Simulation summary

formula	case	theory	remark	result
free pair of neutral zinc and bismuth atoms	lowest-energy electronic solution found, vs. two non-interacting atoms	scalar-relativistic ωB97M-V	not checked against measurements	potential energy of interaction with the atoms 0.8 Å apart 547.0 eV; potential energy of interaction with the atoms 0.9 Å apart 338.4 eV; potential energy of interaction with the atoms 1 Å apart 211.0 eV
reaction Ir(hfac)(CO)* → Ir(hfac)* + CO* on Ir(211)	hfac: hexafluoroacetylacetonate	RPBE//rev-vdW-DF2	this method puts whole depositions too far uphill	ΔE_rxn (species adsorbed separately) -0.75 eV